DFT results

At the LAK on r²SCAN geometries level, a Ga atom (bonded to 4 O; 3.99 Å from the defect) at an O vacancy (charge 0; the missing O was bonded to 1 Ga and 2 Zn; nearest metals Zn at 1.5 Å, Ga at 1.7 Å, Zn at 1.9 Å, Zn at 3.2 Å and Zn at 3.5 Å) in amorphous InGaZnO4 (cooled at 3 K/ps) (remark: such values missed their lab check; a learned potential made the glass; the sign means little, as η is near 1) shows a ⁷¹Ga quadrupolar coupling constant C_Q of 17.2 MHz.